DFT results

Crystal  Symmetry  Case  Method  Remark  Principal ²⁷Al hyperfine value (smallest in size) [MHz]  Principal ²⁷Al hyperfine value (middle in size) [MHz]  Principal ²⁷Al hyperfine value (largest in size) [MHz]
wurtzite AlN  P63mc  Ge on Al's site next to interstitial H, charge +1, spin 1/2, about Cs symmetry, nucleus: Al with 4 N at 1.88 to 1.96 Å and 1 H at 1.99 Å, 1.99 Å from the atom with the most spin, mean of 2 alike  HSE06  this charge is never the stable one; the isotropic part lacks core polarization  -10.8  -14.6  -14.6
theta-Al2O3  C2/m  Mg on Al's site next to Si on Al's site, charge -1, spin 1/2, on the Al site with 4 O at a mean 1.77 Å and the Al site with 6 O at a mean 1.93 Å, about C1 symmetry, nucleus: Al with 4 O at 1.77 to 1.82 Å, 2.56 Å from the atom with the most spin  HSE06  this charge is never the stable one; the isotropic part lacks core polarization  117  118  161